1. tantalum oxide (Ta$_{2}$O$_{5}$) (Pmmn, no. 59): GGA-PBE longest O bond length in the first coordination shell 2.223 Å
2. TiSiO4 (P2/c), at 4 GPa: GGA-PBEsol longest O bond length in the first coordination shell 1.928 Å, relative volume change -1.926 %
3. Th2S3-type Ti$_{2}$O$_{3}$, +1% biaxial strain in the (001) plane: GGA-PBE longest O bond length in the first coordination shell 2.202 Å, strain along the (001) plane normal -0.747 %
4. Pb$_{2}$OFCl (Cmme, no. 67), +0.8% biaxial strain in the (001) plane: GGA-PBE longest O bond length in the first coordination shell 2.345 Å, strain along the (001) plane normal -0.384 %
5. HfZrSi$_{2}$O$_{8}$ (Amm2, no. 38), at 6 GPa: PBE+D3(BJ) longest O bond length in the first coordination shell 2.538 Å, relative volume change -8.901 %
6. hafnium tungsten titanium oxide (HfWTi$_{2}$O$_{8}$) (Cmmm, no. 65), -1% uniaxial strain along [100]: r²SCAN longest O bond length in the first coordination shell 2.094 Å, mean ε$_{trans}$ 0.156 %
7. diopside (CaMgSi2O6) (C2/c), -2% biaxial strain in the (001) plane: r²SCAN longest O bond length in the first coordination shell 1.690 Å, strain along the (001) plane normal 0.895 %
8. Fe2GaO4 (Imma), +1% biaxial strain in the (100) plane: GGA-PBEsol longest O bond length in the first coordination shell 2.043 Å, strain along the (100) plane normal -1.102 %
9. Ag$_{2}$PbP$_{2}$O$_{7}$ (P$\bar{1}$, no. 2), -3% uniaxial strain along [100]: GGA-PBEsol longest O bond length in the first coordination shell 1.635 Å
10. niobium tungsten oxide (Nb$_{3}$WO$_{8}$) (P2/m, no. 10), at 5 GPa: GGA-PBE longest O bond length in the first coordination shell 2.082 Å, relative volume change -1.925 %
11. zirconium molybdenum oxide (ZrMoO$_{5}$) (Pm, no. 6), +2% biaxial strain in the (010) plane: GGA-PBEsol longest O bond length in the first coordination shell 2.226 Å, strain along the (010) plane normal -0.413 %
12. M'-YTaO$_{4}$, -1.5% biaxial strain in the (100) plane: GGA-PBEsol longest O bond length in the first coordination shell 1.975 Å, strain along the (100) plane normal 1.015 %
13. PVO$_{4}$ (Cmmm, no. 65), -2.4% biaxial strain in the (001) plane: GGA-PBEsol longest O bond length in the first coordination shell 1.761 Å, strain along the (001) plane normal 1.917 %
14. aluminum tin oxide (Al$_{2}$SnO$_{5}$) (P$\bar{1}$, no. 2), -1.6% biaxial strain in the (001) plane: GGA-PBE (remark: doubtful) longest O bond length in the first coordination shell 1.996 Å
15. vanadium chromium oxide (V$_{3}$CrO$_{8}$) (C2/m, no. 12), +3% biaxial strain in the (100) plane: GGA-PBE longest O bond length in the first coordination shell 1.981 Å, strain along the (100) plane normal -3.561 %
16. lithium palladium oxide (Li$_{2}$PdO$_{2}$) (Immm, no. 71), +1% biaxial strain in the (100) plane: GGA-PBE longest O bond length in the first coordination shell 2.063 Å, strain along the (100) plane normal -0.503 %